Calculated properties

crystal & system & theory & remark & highest occupied level of the slab relative to vacuum [eV] & vacuum-referenced conduction band minimum (CBM) of the slab [eV] \\
\hline
amorphous HfO$_2$ with 6.7×10¹⁴ OH/cm² & full inhibitor layer of pinacolborane (bound by HBpin + H* → BC6H12O2* + H2), surface cell area 1.19 nm², 3.3 molecules nm⁻² & r²SCAN+rVV10 & one patch of a glass that a learned potential made; sensitive to the site; the full layer is bonded otherwise than a lone molecule & -5.00 & -0.72 \\